{"compound": "Ni13As2", "space_group": "P-1", "method": "r2SCAN", "resistivity–mean free path product along the worst axis [×10⁻¹⁶ Ω m²]": 15.8, "spin polarization of the current [%]": 53}
{"compound": "ZrTi6Pb4", "space_group": "R-3m, #166", "method": "r2SCAN", "resistivity–mean free path product along the worst axis [×10⁻¹⁶ Ω m²]": 73.5}
{"compound": "Ho2Ni3B6", "space_group": "Cmmm, #65", "method": "r2SCAN", "resistivity–mean free path product along the worst axis [×10⁻¹⁶ Ω m²]": 24.5, "spin polarization of the current [%]": 8}
{"compound": "SrLaNi10", "space_group": "Pmmm", "method": "r2SCAN", "resistivity–mean free path product along the worst axis [×10⁻¹⁶ Ω m²]": 16.1, "spin polarization of the current [%]": 18}
{"compound": "SrMgPt2Zn2", "space_group": "P-3m1, #164", "method": "r2SCAN", "resistivity–mean free path product along the worst axis [×10⁻¹⁶ Ω m²]": 26.8}
{"compound": "CoB", "space_group": "Cmcm", "method": "r2SCAN", "resistivity–mean free path product along the worst axis [×10⁻¹⁶ Ω m²]": 26.8}
{"compound": "Sr2ScTeO6", "space_group": "R-3, #148", "method": "r2SCAN", "resistivity–mean free path product along the worst axis [×10⁻¹⁶ Ω m²]": 28.2}
{"compound": "Sc2PS", "space_group": "R-3m, #166", "method": "r2SCAN", "resistivity–mean free path product along the worst axis [×10⁻¹⁶ Ω m²]": 15.7}
{"compound": "VRh4Pt", "space_group": "Cmmm", "method": "r2SCAN", "resistivity–mean free path product along the worst axis [×10⁻¹⁶ Ω m²]": 13.1}
{"compound": "CaAu6Zn4", "space_group": "P-6m2, #187", "method": "r2SCAN", "resistivity–mean free path product along the worst axis [×10⁻¹⁶ Ω m²]": 14.5}
{"compound": "YMg3Cu", "space_group": "I4mm, #107", "method": "r2SCAN", "resistivity–mean free path product along the worst axis [×10⁻¹⁶ Ω m²]": 16.1}
{"compound": "CaLaPt2In4", "space_group": "Amm2, #38", "method": "r2SCAN", "resistivity–mean free path product along the worst axis [×10⁻¹⁶ Ω m²]": 21.1}
{"compound": "Cs3K2OsO6", "space_group": "C2/m, #12", "method": "r2SCAN", "resistivity–mean free path product along the worst axis [×10⁻¹⁶ Ω m²]": 428, "spin polarization of the current [%]": 100}
{"compound": "Rh2Pt8Zn", "space_group": "C2/m", "method": "r2SCAN", "resistivity–mean free path product along the worst axis [×10⁻¹⁶ Ω m²]": 12.3, "spin polarization of the current [%]": 4}
{"compound": "MgGa9Al2", "space_group": "P6/mmm, #191", "method": "r2SCAN", "resistivity–mean free path product along the worst axis [×10⁻¹⁶ Ω m²]": 8.65}
{"compound": "Th4OsRhTe2", "space_group": "P2/m", "method": "r2SCAN+rVV10", "resistivity–mean free path product along the worst axis [×10⁻¹⁶ Ω m²]": 72.3}
{"compound": "YZr3", "space_group": "P63/mmc, #194", "method": "r2SCAN", "resistivity–mean free path product along the worst axis [×10⁻¹⁶ Ω m²]": 44.8}
{"compound": "ordered CaHf0.5Zr0.5P2", "space_group": "P2/m, #10", "method": "r2SCAN", "resistivity–mean free path product along the worst axis [×10⁻¹⁶ Ω m²]": 96.4}
{"compound": "Cu3CrSe4", "space_group": "I-42m, #121", "method": "r2SCAN", "resistivity–mean free path product along the worst axis [×10⁻¹⁶ Ω m²]": 49.2, "spin polarization of the current [%]": 97}
{"compound": "ordered In3.75Ga0.25Sn", "space_group": "P4/mmm, #123", "method": "r2SCAN", "resistivity–mean free path product along the worst axis [×10⁻¹⁶ Ω m²]": 10.3}
{"compound": "TaVMo6", "space_group": "P4/mmm, #123", "method": "r2SCAN", "resistivity–mean free path product along the worst axis [×10⁻¹⁶ Ω m²]": 8.66}
{"compound": "ScZrSi2", "space_group": "Amm2, #38", "method": "r2SCAN", "resistivity–mean free path product along the worst axis [×10⁻¹⁶ Ω m²]": 35.0}
{"compound": "Pt5Cu6Ag", "space_group": "Cmmm, #65", "method": "r2SCAN", "resistivity–mean free path product along the worst axis [×10⁻¹⁶ Ω m²]": 12.0}
{"compound": "LaZrSb", "space_group": "P4/nmm", "method": "r2SCAN+rVV10", "resistivity–mean free path product along the worst axis [×10⁻¹⁶ Ω m²]": 74.6, "spin polarization of the current [%]": 23}